- HgZr2Mg2 in #139: DFT-HSE06 volume per atom 21.8 Å³ per atom
- BeMgPH in #156: MACE-MPA-0 (machine-learned potential) volume per atom 12.2 Å³ per atom